Within B2GP-PLYP-D3(BJ)//ωB97X-D3(BJ), the gas-phase dissociative electron attachment e⁻ + MoH2Cl2 → MoHCl2⁻ + H (remark: not checked against measurements) is found to have a thermochemical threshold energy at 0 K of 0.07 eV.

Within r2SCAN-D4//ωB97X-D3(BJ), the gas-phase ion-pair formation e⁻ + tBuCOOH → (CH3)2CC(O)OH⁺ (rearranged) + CH3⁻ + e⁻ (parent molecule: pivalic acid) (remark: not checked against measurements) is found to have a thermochemical threshold energy at 0 K of 10.26 eV.

the gas-phase dissociative electron attachment e⁻ + SnH3(SMe) → SnH3⁻ + SMe was studied in B2GP-PLYP-D3(BJ)//ωB97X-D3(BJ) (remark: not checked against measurements), where its thermochemical threshold energy at 0 K equals 1.09 eV.

the gas-phase dissociative electron attachment e⁻ + (CH2SiH3)2 → SiH3CHCH2SiH3 + H⁻ (parent molecule: 1,4-disilabutane) was studied in CCSD(T)//ωB97X-D3(BJ) (remark: not checked against measurements), where its thermochemical threshold energy at 0 K equals 3.31 eV.

Within ωB97M-V//ωB97X-D3(BJ), the gas-phase dissociative electron attachment e⁻ + SeMe(SMe) → Se(SMe) + CH3⁻ (remark: not checked against measurements) is found to have a thermochemical threshold energy at 0 K of 2.25 eV.

Within ωB97M-V//ωB97X-D3(BJ), the gas-phase ion-pair formation e⁻ + HfClBr3 → HfBr3⁺ + Cl⁻ + e⁻ (remark: not checked against measurements) is found to have a thermochemical threshold energy at 0 K of 9.24 eV.

the electron-induced dipolar dissociation of gaseous AlCl(SH) into Cl⁻ and Al(SH)⁺ was studied in B2GP-PLYP-D3(BJ)//ωB97X-D3(BJ) (remark: not checked against measurements), where its thermochemical threshold energy at 0 K equals 8.25 eV.

Within r2SCAN-D4//ωB97X-D3(BJ), the gas-phase dissociative electron attachment e⁻ + GaCl3(C2H4) → GaCl2(C2H4) + Cl⁻ (remark: not checked against measurements) is found to have a thermochemical threshold energy at 0 K of 0.41 eV.

Within B2GP-PLYP-D3(BJ)//ωB97X-D3(BJ), Br atom elimination from ZnFBr upon gas-phase electron capture to leave the ZnF⁻ anion (remark: not checked against measurements) is found to have a thermochemical threshold energy at 0 K of 1.88 eV.

Within ωB97M-V//ωB97X-D3(BJ), the reaction SnH3(SiH3)(g) + e⁻ → SnH3⁻(g) + SiH3(g) (remark: not checked against measurements) is found to have a thermochemical threshold energy at 0 K of 0.99 eV.

the gas-phase electron-impact dissociative ionization e + CS2 → CS⁺ + S + 2e was studied in B2GP-PLYP-D3(BJ)//ωB97X-D3(BJ) (remark: not checked against measurements; spin-contaminated), where its thermochemical threshold energy at 0 K equals 16.11 eV.

the gas-phase dissociative electron attachment e⁻ + ZnH(SH) → ZnH⁻ + SH was studied in CCSD(T)//ωB97X-D3(BJ) (remark: not checked against measurements), where its thermochemical threshold energy at 0 K equals 2.89 eV.

Within PBE0-D3(BJ)//ωB97X-D3(BJ), the gas-phase electron-impact dissociative ionization e + BCl2(NH3) → BCl(NH3)⁺ + Cl + 2e (remark: not checked against measurements) is found to have a thermochemical threshold energy at 0 K of 10.94 eV.

Within B2GP-PLYP-D3(BJ)//ωB97X-D3(BJ), the gas-phase dissociative electron attachment e⁻ + GaF3(NCMe) → GaF3⁻ + MeCN (NCMe: acetonitrile) (remark: not checked against measurements) is found to have a thermochemical threshold energy at 0 K of -0.60 eV.

the gas-phase dissociative electron attachment e⁻ + InMe3(C2H4) → InMe2(C2H4) + CH3⁻ was studied in B2GP-PLYP-D3(BJ)//ωB97X-D3(BJ) (remark: not checked against measurements), where its thermochemical threshold energy at 0 K equals 2.70 eV.

the gas-phase dipolar dissociation e⁻ + CH2FCF3 → CF3⁻ + CH2F⁺ + e⁻ (parent molecule: 1,1,1,2-tetrafluoroethane) was studied in CCSD(T)//ωB97X-D3(BJ) (remark: not checked against measurements), where its thermochemical threshold energy at 0 K equals 11.41 eV.

the gas-phase dissociative ionization e⁻ + CH2FCl → CH2Cl + F⁺ + 2 e⁻ was studied in CCSD(T)//ωB97X-D3(BJ), where its thermochemical threshold energy at 0 K equals 21.98 eV.

Within ωB97M-V//ωB97X-D3(BJ), the gas-phase electron-impact dissociative ionization e + TaF5(CO) → TaF4(CO)⁺ + F + 2e (remark: not checked against measurements) is found to have a thermochemical threshold energy at 0 K of 13.24 eV.

Within B2GP-PLYP-D3(BJ)//ωB97X-D3(BJ), the gas-phase dissociative ionization e⁻ + IrMeCl → IrCl + CH3⁺ + 2 e⁻ (remark: not checked against measurements; a ground state's spin is unsure) is found to have a thermochemical threshold energy at 0 K of 12.46 eV.

the process ZrCl2(NH2)(g) + e⁻ → ZrCl(NH2)(g) + Cl⁺(g) + 2e⁻ was studied in ωB97M-V//ωB97X-D3(BJ) (remark: not checked against measurements; a ground state's spin is unsure), where its thermochemical threshold energy at 0 K equals 18.45 eV.

Within r2SCAN-D4//ωB97X-D3(BJ), the gas-phase dissociative electron attachment e⁻ + SeO2 → SeO⁻ + O (remark: not checked against measurements) is found to have a thermochemical threshold energy at 0 K of 2.77 eV.

the gas-phase dissociative electron attachment e⁻ + nPrOH → nPr⁻ + OH (parent molecule: 1-propanol) was studied in r2SCAN-D4//ωB97X-D3(BJ) (remark: not checked against measurements), where its thermochemical threshold energy at 0 K equals 3.90 eV.

Within PBE0-D3(BJ)//ωB97X-D3(BJ), the gas-phase dissociative ionization e⁻ + SiEtF → SiF + C2H5⁺ + 2 e⁻ (remark: not checked against measurements) is found to have a thermochemical threshold energy at 0 K of 11.08 eV.

Within ωB97M-V//ωB97X-D3(BJ), the gas-phase dissociative electron attachment e⁻ + MoF5(NCO) → MoF4(NCO) + F⁻ (remark: not checked against measurements) is found to have a thermochemical threshold energy at 0 K of 0.04 eV.

O atom elimination from ZrOI upon gas-phase electron capture to leave the ZrI⁻ anion was studied in ωB97M-V//ωB97X-D3(BJ) (remark: not checked against measurements), where its thermochemical threshold energy at 0 K equals 6.53 eV.

the gas-phase ion-pair formation e⁻ + HfBr(NMe2)2 → Hf(NMe2)2⁺ + Br⁻ + e⁻ was studied in PBE0-D3(BJ)//ωB97X-D3(BJ) (remark: not checked against measurements), where its thermochemical threshold energy at 0 K equals 7.01 eV.

Within r2SCAN-D4//ωB97X-D3(BJ), the gas-phase dissociative electron attachment e⁻ + Hf(EtCp)(NMe2)2 → Hf(EtCp)(NMe2)⁻ + NMe2 (remark: not checked against measurements) is found to have a thermochemical threshold energy at 0 K of 3.58 eV.

the gas-phase dissociative electron attachment e⁻ + As(tBu) → As⁻ + tBu was studied in CCSD(T)//ωB97X-D3(BJ) (remark: not checked against measurements), where its thermochemical threshold energy at 0 K equals 1.30 eV.

the gas-phase ion-pair formation e⁻ + ZnEt(NHMe) → Zn(NHMe)⁻ + C2H5⁺ + e⁻ was studied in PBE0-D3(BJ)//ωB97X-D3(BJ) (remark: not checked against measurements), where its thermochemical threshold energy at 0 K equals 9.82 eV.

Within PBE0-D3(BJ)//ωB97X-D3(BJ), the gas-phase dissociative ionization e⁻ + RhMe → Rh⁺ + CH3 + 2 e⁻ (remark: not checked against measurements; a ground state's spin is unsure; an atom's spin-orbit lowering may be too small) is found to have a thermochemical threshold energy at 0 K of 9.86 eV.

the gas-phase dissociative electron attachment e⁻ + SnMe3Br → SnMe2Br + CH3⁻ was studied in CCSD(T)//ωB97X-D3(BJ) (remark: not checked against measurements), where its thermochemical threshold energy at 0 K equals 2.91 eV.

the gas-phase ion-pair formation e⁻ + ZnEt2(NH3) → ZnEt(NH3)⁺ + C2H5⁻ + e⁻ was studied in PBE0-D3(BJ)//ωB97X-D3(BJ) (remark: not checked against measurements), where its thermochemical threshold energy at 0 K equals 8.07 eV.